Simulation summary

According to revPBE, Fe2O3 (R-3c, #167) has a magnetization M of 0.4 Bohr magnetons per atom. Experimentally, Fe2O3 (R-3c) has a saturation moment per atom of 0.002 μB (α (hematite), in a saturating field, along perpendicular to [111], weak ferromagnetic moment of canted antiferromagnet).
At the r2SCAN level, TlGeVO5 (C2/c) shows a magnetization M of 0.1 Bohr magnetons per atom.
At the PBE+U level, GdAu4B (P6/mmm, #191) shows a magnetization M of 1.3 Bohr magnetons per atom.
According to HSE06, an ultrathin sheet of MnCuSSe (remark: not the ground state) has a magnetization M of 1.0 Bohr magnetons per atom.
According to r2SCAN+rVV10, Co3NiSiPb (P3m1) (-1.5% uniaxial strain along [0001]) has a magnetization M of 0.6 Bohr magnetons per atom.
At the PBEsol level, CaFe2S4 (I4_1/amd, #141) (under 9 GPa) shows a magnetization M of 0.0 Bohr magnetons per atom.
According to vdW-DF-C09, Fe7CoPdNi5 (P4mm) (-1% biaxial strain in the (001) plane) has a magnetization M of 1.6 Bohr magnetons per atom.
At the PBE level, Fe2IrPd (P4/mmm, #123) (under biaxial strain of +1.6% in the (001) plane) shows a magnetization M of 0.0 Bohr magnetons per atom.
According to PBE+U, LiLaVO4 (P4/nmm, #129) has a magnetization M of 0.0 Bohr magnetons per atom.
According to PBE, BaCo2Sb2 (P4/nmm, #129) has a magnetization M of 0.1 Bohr magnetons per atom.
According to PBEsol, B2 MnPd (Pm-3m) has a magnetization M of 0.0 Bohr magnetons per atom.
According to LDA, β-MnO2 (P42/mnm) (remark: not the ground state) has a magnetization M of 0.9 Bohr magnetons per atom.